Computed values

GGA-PBEsol run on noncentrosymmetric orthorhombic Pca2₁ polymorph of Hf0.5Zr0.5O2, ε = +1% (biaxial), (101) film, Hf16Zr16O64 SQS supercell, uniform P reversal, spacer and polar layers trading places (remark: not checked against measurements; another path to the same state is lower) finished: switching barrier = 81.0 meV per formula unit
GGA-PBEsol run on polar Pca21 HfO2 containing 6.25 Y atoms per 100 cation sites and 1.56 compensating vacancies per 100 O sites (dopants successively filling adjacent cation sheets normal to [001]), Hf30Y2O63 cell at zero stress, coherent polarization reversal in which polar layers become spacers and vice versa (remark: not checked against measurements; another path to the same state is lower) finished: switching barrier = 91.8 meV per formula unit
optB88-vdW on rev-vdW-DF2 geometries run on bare rutile TiO2(110), ordered monolayer of the thiol C6H5F9S (R-SH → RS* + H*, R = 1H,1H,2H,2H-perfluorohexyl, H* on a surface anion), 2.61 molecules per nm², 1 per cell (remark: not checked against measurements; sensitive to the slab's thickness) finished: reaction energy per molecule (from the uncoated surface and the gas, negative if favourable) = -1.58 eV
LAK on r²SCAN geometries run on AlN:C (P63mc, [C] = 3.0×10²¹ cm⁻³, 6.25% of Al sites), q = 0 dopants in a periodic supercell, undoped-host r2SCAN lattice parameters, site symmetry C_s, scalar-relativistic (remark: not checked against measurements) finished: shift on doping of the lowest level into which the conduction band edge splits (majority spin) = -0.440 eV, spectral weight of the lowest level into which the conduction band edge splits (majority spin) = 59 %, shift on doping of the second-lowest level into which the conduction band edge splits (majority spin) = 0.492 eV, spectral weight of the second-lowest level into which the conduction band edge splits (majority spin) = 14 %, shift on doping of the third-lowest level into which the conduction band edge splits (majority spin) = 0.758 eV, spectral weight of the third-lowest level into which the conduction band edge splits (majority spin) = 12 %
PBEsol ΔSCF on r²SCAN+rVV10 geometries run on bare monoclinic ZrO2(001), surface Zr atom (bonded to 4 O, and to Cl of the adsorbate; 0.9 Å below the adsorbate-free surface's top heavy atom) beside reacted SiMe3Cl (split into C3H9Si (on O) and Cl (on Zr)), coverage 0.93 per nm² (remark: its lab check passed, but had no case like this; the surface is metastable, as it has a lower form; its calibration, in a metal, may not carry over; other products may be lower; less sure for a transition metal in a compound) finished: core-level Zr 3d5/2 binding energy (from the vacuum level of the adsorbate-free surface, calibrated to one measured line) = 186.87 eV
HISS run on tetragonal STO (No. 140), silver atom occupying a titanium lattice site, total spin moment of 2 μB in the -1 charge state and 1 μB in the -2 charge state (remark: depends on the cell's size; may include a distortion of the host itself; this method missed its lab check) finished: transition level above valence band (-1/-2) = 1.83 eV, transition level below conduction band (-1/-2) = 2.23 eV
r²SCAN+rVV10 run on amorphous TeO2, reaction Te-O + NH3 → Te-NH2 + H-O of one molecule with one Te-O bond, at one 2.03 Å bond picked as typical, with the attacked Te bonded to 4 O, and the leaving O to 2 Te at an angle of 123° to the bond (remark: this method missed its lab check on reaction energies; a learned potential made the glass; other bonds change too; the attacked bond doesn't fully break; the search may have missed a lower form) finished: free energy of reaction (each gas at 1 bar, 25 °C) = 2.24 eV, free energy of reaction (each gas at 1 bar, 400 °C) = 2.87 eV, free energy of reaction (each gas at 1 bar, 900 °C) = 3.66 eV
PW6B95-D3(BJ)//ωB97X-D3(BJ) run on the gas-phase protolysis InH2(CH3) + H2 → InH3 + CH4 finished: reaction enthalpy at 298 K = -38.4 kJ/mol
r²SCAN+rVV10 run on amorphous InGaZnO4 surface model (OH coverage = 6.9 nm⁻²), band of the Al-O stretch of O bonded to Al and two Zn (one mode per cell) at the reacting site after the step O-H* + O-AlCl2* → (O)2AlCl* + HCl (earlier: AlCl3 monomer binds at O-H and loses Cl as HCl), computational cell 1.2 nm² in area (remark: one small patch, and a learned potential made the glass; other bonds also changed, which the equation doesn't show; the product may have lower forms) finished: mean length of the stretching bonds = 1.733 Å, Cartesian force constant between the bond's two atoms (along the bond) = 18.5 eV/Å², share of the named motion in the band = 31 %
r²SCAN+rVV10 run on EtOH adsorbed on AlN(10-10), with one F on each top Al and one H on each top N, intact molecule, surface coverage 1.08 nm^-2 (remark: not checked against measurements) finished: adsorption energy (negative if bound) = -0.86 eV
HSE06 ΔSCF on r²SCAN geometries run on β-gallium(III) oxide, beryllium atom occupying a gallium lattice site complexed with an aluminum atom occupying a gallium lattice site, charge -1, on the Ga site with 6 O at 1.94 to 2.07 Å and the Ga site with 4 O at 1.84 to 1.87 Å, atom: O with 1 Be at 1.84 Å, 2 Ga at 1.98 to 2.07 Å and 1 Al at 1.99 Å, 1.8 Å from the defect (remark: such values missed their lab check) finished: core-level O 1s binding-energy shift (relative to the same site in the perfect crystal) = -1.04 eV, core-level O 1s binding-energy shift (relative to the mean over O's sites in the perfect crystal) = -0.94 eV
r²SCAN run on Ta5N6 (No. 193), interstitial oxygen diffusion, highest saddle point for 3D diffusion, O coordinated by 3 Ta and 4 N, host N displaced from lattice sites (remark: the real crystal is probably full of vacancies, unlike this ideal one) finished: Bader charge of O = -1.16 e, Bader volume of O = 8.4 Å³